Q: What does r2SCAN+rVV10 give for Ta2NiO4Se2 (Cmmm)?
A: The magnetic moment is 0.00 μB per atom.

Q: What does r2SCAN give for Y2MnCo2Si5 (C2/c)?
A: The magnetic moment is 0.18 μB per atom.